an O vacancy with added H near the interface of monoclinic HfO2(001) on amorphous SiO2, 1.5 Å into the monoclinic HfO2 from interface 1 by TASK (remark: one site in one model; the passivant doesn't stay bonded at the defect; the defect moves or rebonds away from this site; its depth differs with its charge; the same calculation in HSE06 missed its lab check) => Fermi level above the monoclinic HfO2 VBM at which charge states +3 and +1 have equal formation energy 2.63 eV